Q: What does LAK give for La_Hf in the TiN(111)/m-HfO$_{2}$(001)/TiN(111) stack (in m-HfO$_{2}$, 7.7 Å from the outermost atomic plane of the electrode at interface 2, coordinated by 7 O, 6.3×10¹³ cm⁻²) (remark: one site in one model; unstable Bader basins)?
A: The number of Bader electrons that the electrode gains from the defect is -0.02 and the Bader charge of the La atom is 2.17 e.